Simulation summary

compound  method  remark  result
P63/mmc Ti(10-11) on Pm-3m ScF3(110)  r2SCAN+rVV10  this method failed a lab check: work of separation  work per unit area to separate the interface into two free surfaces 1.42 J/m²
R-3c AlF3(01-12) on Pca21 HfO2(110), fit 2  r2SCAN+rVV10  -  work per unit area to separate the interface into two free surfaces 1.20 J/m²; smallest cross-interface atomic separation 1.76 Å; potential step due to the interface dipole 1.81 eV
film of rhombohedral diyttrium carbide (0001) on rhombohedral SrSn$_{2}$As$_{2}$(0001)  r2SCAN+rVV10  -  work per unit area to separate the interface into two free surfaces 1.31 J/m²; smallest cross-interface atomic separation 3.12 Å; contact potential difference Φ(Y$_{2}$C) − Φ(SrSn$_{2}$As$_{2}$) 0.176 eV
film of cubic iridium(111) on cubic dysprosium dihydride (111)  r2SCAN+rVV10  -  work per unit area to separate the interface into two free surfaces 3.63 J/m²; smallest cross-interface atomic separation 1.68 Å; contact potential difference Φ(Ir) − Φ(DyH$_{2}$) 2.62 eV
I41/amd ThSiO4(100) on P63/mmc InSe(0001)  r2SCAN+rVV10  -  work per unit area to separate the interface into two free surfaces 0.355 J/m²; smallest cross-interface atomic separation 3.04 Å; potential step due to the interface dipole 0.340 eV
film of cubic calcium(111) on trigonal Sb$_{2}$Te(0001), coincidence cell 2  r2SCAN+rVV10  -  work per unit area to separate the interface into two free surfaces 1.19 J/m²; smallest cross-interface atomic separation 3.03 Å; contact potential difference Φ(Ca) − Φ(Sb$_{2}$Te) -1.11 eV
film of trigonal CaCd$_{2}$P$_{2}$(10$\bar{1}$1) on cubic zirconium oxysulfide (100)  r2SCAN+rVV10  -  work per unit area to separate the interface into two free surfaces 1.27 J/m²; smallest cross-interface atomic separation 2.30 Å; potential step due to the interface dipole 0.385 eV
film of rhombohedral aluminum fluoride (01$\bar{1}$2) on tetragonal tin dioxide (100)  r2SCAN+rVV10  -  work per unit area to separate the interface into two free surfaces 1.35 J/m²; smallest cross-interface atomic separation 1.95 Å; potential step due to the interface dipole 2.04 eV